Calculated properties

| Compound | Space group | Case | Theory | Remark | Calculated largest gap near EF [eV] |
|---|---|---|---|---|---|
| NaVF4 | P2_1/c | Cl_F center (site 3 of 4), 1 out of 32 | hybrid DFT (HSE06) | doubtful | 3.153 |